{"formula": "F at the asymmetric 31° grain boundary (-5 -3 4)/(-3 2 1) in θ-CuAl2", "case": "lowest-energy solute arrangement identified, 3.63 per nm²", "xc": "r²SCAN", "remark": "the solute changed the boundary's structure; may depend on the cell's size", "minimum F–Al separation [Å]": 1.76, "mean Voronoi volume V_Vor per F impurity atom [Å3]": 14.8}